O interstitial near the amorphous HfO<sub>2</sub>/amorphous InGaZn<sub>4</sub>O<sub>7</sub> interface, 0.1 Å into amorphous InGaZn<sub>4</sub>O<sub>7</sub> from interface 2, bonded to 2 O at charge +2 and to 1 Ga + 1 Hf + 1 Zn at charge -2 by r2SCAN (remark: one site in one model; not converged with the cell's size; the same calculation in HSE06 missed its lab check) → effective U for charge state -1 -0.78 eV
breaking of the Si-O bond of Si(NH<sub>2</sub>)<sub>3</sub>-OSiH<sub>3</sub> by HF together with HCl in water (silicon oxynitride cluster model), 3 additional explicit water molecules, 1 M preassociated etchant, associative pathway by ωB97M-V/C-PCM//B3LYP-D4 (remark: this method missed its lab check) → ΔG<sub>RC</sub> relative to isolated reactants (T = 25 °C) -44.4 kJ mol⁻¹, ΔG‡(TS1) vs. separated reactants (Si–F formation, 25 °C) -13.4 kJ mol⁻¹, ΔG of the first intermediate (adduct) vs. separated reactants at 25 °C -115.4 kJ mol⁻¹, Gibbs energy at 25 °C of the second transition state, where the silicon–oxygen bond forms, referenced to infinitely separated reactants -76.6 kJ mol⁻¹, Gibbs free energy change from the separated reactants to the second intermediate, an adduct, at 25 °C -93.5 kJ mol⁻¹, Gibbs free energy of the third intermediate (adduct) relative to the separated reactants at 25 °C -82.3 kJ mol⁻¹
alpha-gallium nitride, complex formed by Sc at the Ga position and Mn at the Ga position, charge -1, spin 5/2, about Cs symmetry, nucleus: Ga with 4 N at 1.91 to 1.97 Å, 3.17 Å from the atom with the most spin by HSE06 → nuclear quadrupole coupling constant (NQCC) of gallium-69 -12.9 MHz, nuclear quadrupole coupling asymmetry η 0.37, Voronoi spin population of the atom 0.007 electrons, integrated s spin density inside the atomic PAW sphere 0.002 electrons, p-projected spin magnetization within the atom's PAW sphere 0.003 electrons, N<sub>d</sub>↑ − N<sub>d</sub>↓ in the atom's PAW sphere 0.002 electrons
baddeleyite-type hafnia, complex formed by N at the O position and Ca at the Hf position, charge +1, spin 1, on the O site with 3 Hf at a mean 2.08 Å, about C1 symmetry, nucleus: Ca with 6 O at 2.14 to 2.43 Å and 1 N at 2.37 Å, part of the defect, 2.37 Å from the atom with the most spin by HSE06 (remark: the isotropic part lacks core polarization) → ⁴³Ca principal hyperfine constant A<sub>1</sub> (smallest in magnitude) 1.00 MHz, intermediate-magnitude principal value of the ⁴³Ca hyperfine tensor 1.05 MHz, largest principal ⁴³Ca hyperfine interaction constant by absolute value -1.70 MHz
dititanium nitride [P4<sub>2</sub>/mnm, no. 136], Ir at an interstitial site by optB86b-vdW on r²SCAN geometries (remark: not checked against measurements; a lower, disordered structure isn't counted) → solution energy of Ir relative to bulk Ir 3.80 eV
Pt interstitial inside the layer of free-standing monolayer 2H-MoTe<sub>2</sub> by dielectric-dependent range-separated hybrid r²SCAN (remark: such values missed their lab check) → E(2+/+) - E<sub>VBM</sub> -0.04 eV, E<sub>CBM</sub> - E(2+/+) 1.95 eV, (+2/+1) transition level referenced to vacuum -5.44 eV, E(+/0) - E<sub>VBM</sub> 0.58 eV, donor ionization energy (+/0) 1.32 eV, (+1/0) transition level referenced to vacuum -4.81 eV
reaction HCl* → Cl* + H* on Al/Rh-terminated RhAl(110) precovered with 8.9 O per nm², 1.01 nm² surface supercell by r²SCAN+rVV10//rev-vdW-DF2 (remark: the same calculation in rev-vdW-DF2 missed its lab check on clean surfaces' barriers; the saddle has no imaginary mode on a rigid slab; the surface itself rearranges; may include a further rebuilding of the surface; any barrier to entering the layer is left out; the top lies below the separated reactants or products) → transition-state energy referenced to the vapour-phase reactant -0.53 eV
Ti<sub>3</sub>AlC(001)/m-HfO<sub>2</sub>(001)/Ti<sub>3</sub>AlC(001) stack, F on O's site (2.7 Å into the monoclinic HfO2(001) from the electrode's outer plane; nearest its centre are F at 0.0 Å, Hf at 2.1 Å and Hf at 2.1 Å) in a stack by PBEsol on r²SCAN geometries (remark: atoms' shifts narrowly missed their lab check; one small model of the interface; atoms move off their sites; the stack's own moments are left out) → defect-induced initial-state ΔE<sub>B</sub>(Ti 2p) for one atom at a distance of 2.9 Å from the defect center -0.23 eV, defect-induced initial-state ΔE<sub>B</sub>(O 1s) for one atom at a distance of 3.0 Å from the defect center 0.02 eV, defect-induced initial-state ΔE<sub>B</sub>(Al 2p) for one atom at a distance of 3.1 Å from the defect center 0.01 eV, defect-induced initial-state ΔE<sub>B</sub>(O 1s) for one atom at a distance of 3.1 Å from the defect center -0.06 eV, defect-induced initial-state ΔE<sub>B</sub>(Hf 4f) for one atom at a distance of 3.3 Å from the defect center -0.13 eV, defect-induced initial-state ΔE<sub>B</sub>(Hf 4f) for one atom at a distance of 3.4 Å from the defect center -0.22 eV
vapor-phase abstraction reaction of SiH<sub>2</sub>Cl<sub>2</sub> with fluorine atoms producing SiHCl<sub>2</sub> and HF by PW6B95-D3(BJ)//ωB97X-D3(BJ) → heat of reaction ΔH at 298 K -183.1 kJ mol⁻¹
bare Ta(110), surface Ta atom (bonded to 10 Ta, and to Cl of the adsorbate; 0.1 Å above the adsorbate-free surface's top heavy atom; one of 4 alike) beside reacted BCl3 (split into BCl (on Ta) and 2 × Cl (on Ta)), coverage 0.81 per nm² by r²SCAN ΔSCF on r²SCAN+rVV10 geometries (remark: its lab check passed, but had no case like this; other products may be lower) → BE(Ta 4f7/2) relative to the Fermi edge with single-line experimental calibration 22.06 eV, ΔE<sub>B</sub>(Ta 4f7/2) relative to the substrate line 0.50 eV, initial-state part of BE(Ta 4f7/2) − BE(substrate Ta 4f7/2) 0.60 eV, final-state contribution to the Ta 4f7/2 core-level shift relative to the substrate peak -0.10 eV
SiH<sub>3</sub>SiH<sub>2</sub>SiH<sub>2</sub> adsorbed on a silicon-terminated Mo<sub>3</sub>Si(110) slab precovered with 14.8 fluorine atoms per nm², 1.35 nm² surface supercell by rev-vdW-DF2 (remark: the surface itself rearranges; the layer rearranges into a lower form than its reference; the layer has a lower arrangement that the search missed; may include a further rebuilding of the surface) → net adsorbate charge (Bader partitioning of the electron density) 0.10 e, work-function difference between the surface with and without the adsorbate -0.61 eV, highest harmonic vibrational frequency of the adsorbate 2195 cm⁻¹
monoclinic zirconium dioxide [P2<sub>1</sub>/c, no. 14], complex formed by Si at the Zr position and Al at the Zr position, most favourable atomic arrangement for each defect charge by r2SCAN (remark: not checked against measurements) → minimum principal component of the elastic dipole tensor, charge state -1, Fermi level at the valence band maximum (positive for expansion) -20.1 eV, median eigenvalue of P<sub>ij</sub> for q = -1 and E<sub>F</sub> = E<sub>v</sub> (positive = lattice expansion) -6.6 eV, largest eigenvalue of the defect force-dipole tensor at charge -1, with the Fermi level at the valence band edge (positive when the defect expands the lattice) 4.9 eV
β-Si<sub>3</sub>N<sub>4</sub>(0001) covered with OH (6.0 nm⁻²) and NH (6.0 nm⁻²), band of the O-H stretch of hydrogen-bonded OH bonded to Si (3 modes per cell) at the reacting site before the step O-H* + HfCl4 → O-HfCl3* + HCl, 1.5 nm² supercell by r²SCAN+rVV10 → average bond length for the stretching mode 0.971 Å, interatomic force constant along the bond axis, from the Cartesian Hessian 44.0 eV/Å², H···N hydrogen-bond length 2.00 Å
inward diffusion of N at the Si/Ti-terminated C54-TiSi2(131) surface, axes a < b < c, 1.4 N atoms/nm², from its most stable site on the surface to that up to 2.15 Å deep by rev-vdW-DF2 (remark: not checked against measurements) → overall barrier height excluding zero-point energy 1.34 eV, zero-point vibrational energy (ZPVE) correction to the barrier height -0.03 eV, prefactor of the rate constant at 300 °C 9.1e+12 s⁻¹
wurtzite aluminum nitride, complex formed by C at the N position and C at the N position, charge -1, spin 1/2, about Cs symmetry, nucleus: Al with 3 N at 1.90 to 1.91 Å and 1 C at 1.91 Å, 3.63 Å from the atom with the most spin, mean of 2 alike by PBEsol on HSE06 geometries (remark: the isotropic part lacks core polarization) → isotropic component of the aluminum-27 hyperfine interaction -13.8 MHz, ²⁷Al anisotropic hyperfine constant b (A∥ = a + 2b) 0.59 MHz
Sn-O hydrolysis step in acidic wet etching of SnO<sub>2</sub> (modeled by the Sn(OH)<sub>2</sub>F-OSn(OH)<sub>3</sub> cluster) with aqueous H<sub>3</sub>O⁺, microsolvated by 3 additional H2O, c(etchant) = 1 mol/L, bond hydrolysis by ωB97M-V/SMD//B3LYP-D4 (remark: this method missed its lab check; the metal has fewer neighbors than in many solids, so may react far more easily than its film; the metal may hold too few waters; ωB97M-V's barriers on metals are below measured ones; forms with a further bridge, which can be much lower, were left out) → gas-phase ΔE<sub>el</sub> part of the activation Gibbs energy at 25 °C 69.9 kJ mol⁻¹, continuum solvation correction ΔΔG_solv to the free-energy barrier at 25 °C -22.2 kJ mol⁻¹, ZPE contribution to ΔG‡ at 25 °C 0.8 kJ mol⁻¹, entropy correction (-TΔS) to the Gibbs activation energy at 25 °C 4.5 kJ mol⁻¹
amorphous Ga-Zn oxide (Ga:Zn = 1:2), O atom (bonded to 1 Ga and 3 Zn; to 1 Ga and 2 Zn without the defect; 3.69 Å from the defect) at an O vacancy (charge +2; the missing O was bonded to 1 Ga and 2 Zn; nearest metals Zn at 2.1 Å, Zn at 2.1 Å, Ga at 2.5 Å, Zn at 2.9 Å and Zn at 3.3 Å) by LAK on r²SCAN geometries (remark: such values missed their lab check; a learned potential made the glass; includes a lasting rearrangement of the glass) → ¹⁷O QCC (C_Q) -2.92 MHz
Ru(C<sub>2</sub>H<sub>5</sub>)(CO)<sub>2</sub>* dissociation into Ru(CO)<sub>2</sub>* and C<sub>2</sub>H<sub>5</sub>* on Ru(0001) by harmonic transition-state theory on r²SCAN+rVV10//rev-vdW-DF2 (remark: the same calculation in rev-vdW-DF2 missed its lab check on barriers; a ligand is bound by another atom than usual) → log10 of the backward rate constant in site⁻¹ s⁻¹ at 300 °C and unit coverages 4.7
θ-aluminum oxide [C2/m, no. 12], complex formed by an O vacancy and Ga at the Al position, most favourable atomic arrangement for each defect charge by HSE06 (remark: not checked against measurements) → lowest eigenvalue of the elastic dipole tensor in charge state 0 (positive for lattice expansion) -5.7 eV, P<sub>2</sub> (q = 0), elastic dipole tensor eigenvalue with P<sub>1</sub> ≤ P<sub>2</sub> ≤ P<sub>3</sub> (positive for expansion) 1.5 eV, highest principal component of the elastic dipole tensor, P<sub>max</sub> (charge state 0, positive for expansion of the host) 3.0 eV
the gas-phase silylation TaBr5 + Si2Cl6 → Ta(SiCl3)Br4 + SiBrCl3 by r²SCAN-D4//ωB97X-D3(BJ) (remark: not checked against measurements) → activation enthalpy at 298 K relative to the separated reactants on the singlet surface 184.4 kJ mol⁻¹
clean Cu(100) surface, surface Cu atom (bonded to 8 Cu, and to P of the adsorbate; 0.1 Å above the adsorbate-free surface's top heavy atom) beside intact adsorbed PH3, areal coverage of 0.99 per square nanometer by r²SCAN ΔSCF on r²SCAN+rVV10 geometries (remark: its lab check passed, but had no case like this) → BE(Cu 2p3/2) relative to the Fermi edge with single-line experimental calibration 933.04 eV, ΔE<sub>B</sub>(Cu 2p3/2) relative to the substrate line 0.24 eV, initial-state part of BE(Cu 2p3/2) − BE(substrate Cu 2p3/2) 0.26 eV, final-state contribution to the Cu 2p3/2 core-level shift relative to the substrate peak -0.02 eV
zinc-blende indium arsenide, Bi at the As position, neutral, defect concentration 1 × 10²⁰ cm⁻³ by PBEsol (partly with r²SCAN force constants) + T-matrix and Boltzmann transport (remark: the same calculation in r2SCAN missed its lab check; the host's gap nearly or wholly closes in this functional) → mean phonon-defect scattering rate τ⁻¹ at a frequency of 0.5 THz 0.18 ns⁻¹, mean phonon-defect scattering rate τ⁻¹ at a frequency of 1 THz 87 ns⁻¹, mean phonon-defect scattering rate τ⁻¹ at a frequency of 1.5 THz 37 ns⁻¹, mean phonon-defect scattering rate τ⁻¹ at a frequency of 2 THz 37 ns⁻¹
the reaction Cu(hfac)2* → Cu(hfac)* + hfac* on Al-terminated θ-CuAl2(001) precovered with 1.6 CH3CH(CH2)CH3 per nm², 1.83 nm² cell, hfac: hexafluoroacetylacetonate by optB88-vdW//rev-vdW-DF2 (remark: the same calculation in rev-vdW-DF2 missed its lab check on clean surfaces' barriers; the layer has a lower arrangement that the search missed; the saddle has no imaginary mode on a rigid slab; the surface itself rearranges; the top lies below the separated reactants or products) → transition-state energy referenced to the vapour-phase reactant -6.69 eV, coverage-induced shift of the transition-state energy from its clean-surface value, both relative to the gas phase -0.39 eV
otherwise H-covered 4H-SiC(000-1), reaction SiF4(g) → SiF3* + F* (dissociative adsorption) at two neighbouring top atoms (bare C and bare C), surface cell area 0.98 nm² by rev-vdW-DF2//r²SCAN+rVV10 (remark: not checked against measurements) → adsorption energy before reaction (negative if bound) -0.27 eV, E<sub>rxn</sub> (product vs. separated reactants) -2.03 eV
one Cs atom on free-standing monolayer 1H-MoS2 with three empty S columns about one ring, where it lands, in a periodic sheet of 75 atoms by r²SCAN+rVV10 → highest occupied molecular orbital (HOMO) energy with respect to the vacuum on the atom's side of the sheet -4.82 eV, E<sub>LUMO</sub> − E<sub>vac</sub> (atom side) -4.28 eV
short-circuited RuAl(110)/Hf<sub>0.5</sub>Zr<sub>0.5</sub>O<sub>2</sub>(001)/RuAl(110) capacitor with a ferroelectric Pca2_1 film, 8 cation planes thick, ordered alloy, CsCl-type RuAl strained to fit the film, abrupt single-domain model, polarization counted from cubic fluorite, with 1/2 F added for each outermost cation at its top interface, polarized toward the top interface, at the interface that the polarization points toward by r²SCAN+rVV10 (remark: not checked against measurements) → surface density of contacts between the film's Zr and the electrode's Al 6.3 per nm², shortest Zr(film)–Al(electrode) distance 2.95 Å, mean interfacial bond length between film Zr and electrode Al 3.19 Å, surface density of contacts between the film's Hf and the electrode's Al 5.0 per nm², shortest Hf(film)–Al(electrode) distance 3.02 Å, mean interfacial bond length between film Hf and electrode Al 3.13 Å
pre-reaction complex of the gas-phase protonolysis Nb(N(CH<sub>3</sub>)<sub>2</sub>)5 + H<sub>2</sub>O<sub>2</sub> → Nb(N(CH<sub>3</sub>)<sub>2</sub>)4(OOH) + HN(CH<sub>3</sub>)<sub>2</sub>, singlet state by PBE0-D3(BJ)//ωB97X-D3(BJ) (remark: not checked against measurements) → enthalpy relative to the separated reactants at 298 K -27.9 kJ mol⁻¹
a single Ru adatom on Pt(111) with a quarter monolayer of S by transition-state theory on PBEsol (remark: not checked against measurements; the added element's arrangement is assumed; the prefactor is assumed, and may be tenfold off) → single-path hopping rate in the most favorable direction at 25 °C 2.0 s⁻¹, single-path hopping rate in the most favorable direction at 100 °C 810 s⁻¹, single-path hopping rate in the most favorable direction at 250 °C 830000 s⁻¹, single-path hopping rate in the most favorable direction at 400 °C 4.1e+07 s⁻¹
N<sub>2</sub>O/GaAs(110) adsorption system with a bare substrate, adsorbed as the whole molecule, 0.74 per square nanometre by ωB97M-V//r²SCAN+rVV10 (remark: the same calculation in r2SCAN+rVV10 missed its lab check; at best metastable, as a reacted form is lower in r2SCAN+rVV10) → adsorption energy, defined as E(adsorbate/surface) − E(surface) − E(free adsorbate) -0.34 eV
amorphous Ga-Zn mixed oxide with a molar Ga-to-Zn ratio of 2:1, O atom (neighbours Ga at 1.84 Å (which has 4 O), Ga at 1.90 Å (4 O), Ga at 1.90 Å (5 O)), quenched sample no. 7, free of defects by HSE06 ΔSCF on r²SCAN geometries (remark: not checked against measurements; a learned potential made the glass) → ΔE<sub>B</sub>(O 1s) with respect to the pristine-film O average 0.38 eV
bare (100) face of TiN, surface Ti atom (bonded to 5 N, and to Cl of the adsorbate; 0.1 Å above the adsorbate-free surface's top heavy atom) beside the adsorbed product of the step TiCl4 → TiCl3* + Cl*, areal coverage of 0.86 per square nanometer by RPBE ΔSCF on r²SCAN+rVV10 geometries (remark: its lab check passed, but had no case like this; not fully relaxed in its magnetic state; the product may have lower forms) → ΔE<sub>B</sub>(Ti 2p3/2) relative to the substrate line 0.50 eV
α-quartz silica [P3<sub>2</sub>21, no. 154], B at an interstitial site, net spin moment: 1 μB for charge 0, 0 μB for charge -1, metastable defect configuration for charge 0 by HISS (remark: one charge is never the lowest (negative U)) → mass-weighted atomic displacement between the relaxed 0 and -1 charge states 7.27 amu^½ Å, peak atomic displacement for the 0/-1 charge-state pair 1.33 Å